[HSE06] Si on Hf's site near the interface of monoclinic HfO2(001) on amorphous SiO2, 5.8 Å into the monoclinic HfO2 from interface 1, at a site bonded to 7 O (remark: one site in one model; shallow levels aren't counted; includes a wider rearrangement of the stack): thermodynamically stable charge state at E_F = E_VBM of monoclinic HfO2 = 2 e, stable charge with the Fermi level at the CBM of monoclinic HfO2 = -2 e